Computed values

HSE06 run on monoclinic ZrO2 (space group P21/c), C-Hf pair (C_O–Hf_Zr), charge +1, spin 1/2, on the O site with 3 Zr at a mean 2.09 Å, about C1 symmetry, nucleus: O with 1 C at 1.44 Å and 3 Zr at 2.23 to 2.24 Å, 1.44 Å from the atom with the most spin finished: isotropic ¹⁷O hyperfine coupling a = -10.1 MHz, axial ¹⁷O hyperfine coupling b (A∥ = a + 2b) = -12.2 MHz, quadrupole coupling eQVzz/h of ¹⁷O = -7.10 MHz, field-gradient asymmetry η = 0.40, net spin on the atom (in its Voronoi cell) = 0.075 electrons, net s spin on the atom (in its PAW sphere) = 0.001 electrons
r2SCAN on HSE06 geometries run on ordered Hf0.5Zr0.5O2 (space group Pc), C-Y pair (C_O–Y_Hf), polar orthorhombic phase, Hf and Zr in alternate (001) planes, charge 0, spin 1/2, on the O site with 2 Hf and 2 Zr at a mean 2.19 Å, about C1 symmetry, nucleus: O with 2 Zr at 1.99 to 2.15 Å and 1 Y at 2.25 Å, 2.62 Å from the atom with the most spin (remark: this charge is never the stable one; in a test radical the isotropic part was over 25% off the all-electron value) finished: isotropic ¹⁷O hyperfine coupling a = -19.2 MHz, axial ¹⁷O hyperfine coupling b (A∥ = a + 2b) = -5.50 MHz
HSE06 run on baddeleyite-type HfO2, Zr-O pair (Zr_Hf–O_i), charge +1, spin 1/2, about C1 symmetry, nucleus: O with 1 O at 1.37 Å, 1 Zr at 2.18 Å and 2 Hf at 2.58 to 2.78 Å, part of the defect and with the most spin (remark: this charge is never the stable one) finished: isotropic ¹⁷O hyperfine coupling a = -43.8 MHz, axial ¹⁷O hyperfine coupling b (A∥ = a + 2b) = -103 MHz, net spin on the atom (in its Voronoi cell) = 0.554 electrons, net s spin on the atom (in its PAW sphere) = 0.009 electrons, net p spin on the atom (in its PAW sphere) = 0.506 electrons
HSE06 run on theta-Al2O3 (space group C2/m), H-H pair (H_i–H_i), charge -1, spin 1/2, about C1 symmetry, nucleus: O with 4 Al at 1.83 to 2.01 Å, 2.24 Å from the atom with the most spin (remark: this charge is never the stable one) finished: isotropic ¹⁷O hyperfine coupling a = -26.2 MHz, axial ¹⁷O hyperfine coupling b (A∥ = a + 2b) = -5.31 MHz, quadrupole coupling eQVzz/h of ¹⁷O = -1.03 MHz, field-gradient asymmetry η = 0.20, net spin on the atom (in its Voronoi cell) = 0.030 electrons, net s spin on the atom (in its PAW sphere) = 0.003 electrons